Simulation summary

[r2SCAN] Y2AlGe (Amm2, no. 38): single-crystal elastic constant C44 = 50.8 GPa, single-crystal elastic constant C55 = 45.8 GPa, single-crystal elastic constant C66 = 83.7 GPa
[r2SCAN] ZrSnO4 (I41/a) (remark: elastically unstable): single-crystal elastic constant C11 = 392 GPa, single-crystal elastic constant C12 = 148 GPa, single-crystal elastic constant C13 = 98.9 GPa, single-crystal elastic constant C33 = 288 GPa, single-crystal elastic constant C44 = 24.8 GPa, single-crystal elastic constant C66 = -89.8 GPa
[r2SCAN] CaMg3Cu (Cmmm, no. 65): single-crystal elastic constant C44 = 37.3 GPa, single-crystal elastic constant C55 = 44.1 GPa, single-crystal elastic constant C66 = 16.7 GPa
[r2SCAN] MnNi3Ga (C2/c, no. 15): single-crystal elastic constant C44 = 86.7 GPa, single-crystal elastic constant C55 = 35.0 GPa, single-crystal elastic constant C66 = 97.2 GPa, single-crystal elastic constant C15 = 33.3 GPa, single-crystal elastic constant C25 = -41.7 GPa, single-crystal elastic constant C35 = -5.1 GPa
[r2SCAN] Ag2Mn2AlS6 (C2/m, no. 12): single-crystal elastic constant C46 = -1.4 GPa
[r2SCAN] molybdenum disilicide (MoSi2) (Pnma, no. 62): single-crystal elastic constant C44 = 163 GPa, single-crystal elastic constant C55 = 170 GPa, single-crystal elastic constant C66 = 163 GPa
[r2SCAN] Ba2ZnReO6 (Fm-3m, no. 225): single-crystal elastic constant C11 = 201 GPa, single-crystal elastic constant C12 = 118 GPa, single-crystal elastic constant C44 = 65.1 GPa
[r2SCAN] Sc2AsTe (R3m, no. 160): single-crystal elastic constant C11 = 139 GPa, single-crystal elastic constant C12 = 42.9 GPa, single-crystal elastic constant C13 = 46.9 GPa, single-crystal elastic constant C33 = 153 GPa, single-crystal elastic constant C44 = 53.8 GPa, single-crystal elastic constant C14 = -8.0 GPa